Y2Pt3AgGe4 (#115) by r2SCAN => width of the hyperbolic region 0.00 eV, mean ε2 over 800–2500 nm (interband only, no Drude term) 25
Cs2SrBrCl3 (#71) by r2SCAN+rVV10 => hole effective mass along the b axis 4.8 m_e, hole effective mass along the c axis 13 m_e